Computed values

DFT (r2SCAN) run on CaB4O7 in Pmn21 finished: shear elastic modulus = 124 GPa, E = 288 GPa
HSE06+D3 run on monoclinic B₆H₁₁N₅O₇ in P2₁ finished: computed bandgap energy = 6.36 eV
DFT (r2SCAN) run on monoclinic Ca₂Hg₂O₁₂Ti₃Zr in P2₁/c finished: computed bandgap energy = 2.66 eV
optB86b-vdW run on rhombohedral BrHfS in R3m (remark: the magnetic order is undecided) finished: magnetic moment per atom = 0.17 μB per atom
r2SCAN+rVV10 run on orthorhombic CuKS in Cmcm finished: shear elastic modulus = 11 GPa, E = 28 GPa
DFT (r2SCAN) run on tetragonal barium tellurite in P4₁ finished: shear elastic modulus = 16 GPa, E = 41 GPa
DFT (r2SCAN) run on tetragonal N₅TaTi₄ in I4/m finished: formation enthalpy = -1.78 eV per atom
DFT (r2SCAN) run on orthorhombic BaCaSi (101) in Pnma finished: surface energy = 0.58 J/m²